Simulation summary

RbNaPuO3 (P21/m) by r2SCAN -> nearest neighbours (Pu–O) 2.05 Å, nearest neighbours (Na–O) 2.36 Å, nearest neighbours (Rb–O) 2.76 Å
Hf5N2 (C2/c) by r2SCAN -> nearest neighbours (Hf–N) 2.22 Å
F4PbRbTl (I4mm) by r2SCAN -> nearest neighbours (Tl–F) 2.25 Å, nearest neighbours (Pb–F) 2.30 Å, nearest neighbours (Rb–F) 2.85 Å
GeN4SiZn2 (I-42m) by r2SCAN -> nearest neighbours (Si–N) 1.76 Å, nearest neighbours (Ge–N) 1.88 Å, nearest neighbours (Zn–N) 2.01 Å
HfIrMgPd (F-43m) by r2SCAN -> nearest neighbours (Hf–Ir) 2.78 Å, nearest neighbours (Mg–Ir) 2.78 Å, nearest neighbours (Mg–Pd) 2.78 Å
Ca2CuLaSr (P4/mmm) by r2SCAN -> nearest neighbours (La–Cu) 2.79 Å, nearest neighbours (Ca–Cu) 2.94 Å, nearest neighbours (Sr–Ca) 4.06 Å
NdIr5 (P6/mmm) by r2SCAN -> nearest neighbours (Ir–Ir) 2.64 Å, nearest neighbours (Nd–Ir) 3.07 Å
Ca3Na2NpS6 (C2/m) by r2SCAN -> nearest neighbours (Np–S) 2.71 Å, nearest neighbours (Ca–S) 2.79 Å, nearest neighbours (Na–S) 2.87 Å
Ba2GaMg6Pd (R-3m) by r2SCAN -> nearest neighbours (Mg–Pd) 2.56 Å, nearest neighbours (Mg–Ga) 2.78 Å, nearest neighbours (Ba–Mg) 3.79 Å
AlH6Y (R-3m) by r2SCAN -> nearest neighbours (Al–H) 1.71 Å, nearest neighbours (Y–H) 2.29 Å
Al3Pd2RhZr3 (P-62m) by r2SCAN -> nearest neighbours (Rh–Al) 2.54 Å, nearest neighbours (Pd–Al) 2.69 Å, nearest neighbours (Zr–Pd) 2.82 Å
N6NbSc2Zr3 (C2/m) by r2SCAN -> nearest neighbours (Zr–N) 2.23 Å, nearest neighbours (Sc–N) 2.24 Å, nearest neighbours (Nb–N) 2.26 Å